{"compound": "CaScAsO", "space_group": "Pmma", "system": "neutral As-on-Ca antisite, 32-atom cell", "method": "vdW-DF-cx", "theoretical E_gap (HOMO-LUMO) [eV]": 0.000}
{"compound": "H2VO3", "space_group": "C2/c", "method": "HSE06+D3(BJ)", "theoretical E_gap (HOMO-LUMO) [eV]": 3.135, "largest local spin magnetic moment μ_spin [μB]": 0.808}
{"compound": "hexagonal LiO", "space_group": "No. 194", "system": "Ti(Li) center (site 2 of 2), 1/16 substitution", "method": "DD-RSH-CAM", "theoretical E_gap (HOMO-LUMO) [eV]": 3.795, "M_tot per cell [μB]": 3, "largest local spin magnetic moment μ_spin [μB]": 0.504}
{"compound": "SrMoF6", "space_group": "P312", "system": "Ba substituting for Sr, 1 in 6", "method": "LC-ωPBE", "theoretical E_gap (HOMO-LUMO) [eV]": 8.642, "M_tot per cell [μB]": 12, "largest local spin magnetic moment μ_spin [μB]": 1.280}
{"compound": "MgHg₃Se₂Te₂", "space_group": "No. 35", "system": "neutral Te(Se) center, supercell of 32 atoms", "method": "MS-PBEl", "theoretical E_gap (HOMO-LUMO) [eV]": 0.087}
{"compound": "In2Al2PSb3", "space_group": "Pm", "method": "DFT-LDA", "theoretical E_gap (HOMO-LUMO) [eV]": 0.025}
{"compound": "Na₄FeO₃", "space_group": "No. 9", "system": "neutral Feᵢ center, supercell of 48 atoms", "method": "DD-RSH-CAM", "theoretical E_gap (HOMO-LUMO) [eV]": 0.593, "M_tot per cell [μB]": 26, "largest local spin magnetic moment μ_spin [μB]": 3.783}
{"compound": "LiCNS", "space_group": "No. 62", "system": "neutral C(S) center, supercell of 32 atoms", "method": "GW (G0W0@r2SCAN)", "theoretical E_gap (HOMO-LUMO) [eV]": 3.803}